TmGaS3 (Ama2) by HSE06+D3 (remark: 4f levels left out) => computed Eg (direct) 2.83 eV, computed electronic band gap Eg with SOC included 2.81 eV
As1 Cu3 (Pm3̄m, #221) by r2SCAN => E_form 0.04 eV per atom [experimental value: As1 Cu3 (phase not stated): formation enthalpy = -2.8 kcal/mol (298 K)]
Se3 Zr2 (C2/m, #12) by r2SCAN => shear modulus of elasticity 42 GPa, Young's modulus of elasticity 106 GPa
Ga2SnO4 (Ama2) by HSE06 (on a learned potential's structures, which DFT didn't relax again where its forces were small, with any size correction from that potential's own relaxations, and in HSE06's lattice) => HSE06 migration barrier of interstitial Cu along the lowest-energy path 0.678 eV
Br6 Ca1 K4(213̄1) (R3̄c, #167) by r2SCAN+rVV10 => surface energy γ 0.28 J/m2
Al1 Hf1 Zn2 (P4/mmm, #123) by PBEsol => crystal density 8.80 g/cm3, energy relative to the most stable decomposition products -14 meV per atom, DOS(EF) 0.29 per eV per atom
Al3 C4 Zr2(0001) (P6₃/mmc, #194) by r2SCAN (remark: on the Al side of (0001), next to Al, C and Zr) => energy of dissociatively adsorbed N₂ with adjacent fragments, using the r²SCAN functional 0.10 eV
Dy4 Sb3 (I4̄3d, #220) by r2SCAN => bulk modulus 73 GPa
N1 Sn2 Ti6(213̄0) (P3̄m1, #164) by r2SCAN => surface energy γ 1.76 J/m2
Cu1 Ta2(321) (I4/mcm, #140) by r2SCAN => surface energy γ 2.72 J/m2
Nb2 O6 Sc1 (P2₁/c, #14) by r2SCAN (remark: the magnetic order is undecided) => magnetic moment 0.10 Bohr magnetons per atom
Mn1 Sb1 Ti1 (P4/nmm, #129) by r2SCAN => bulk modulus 87 GPa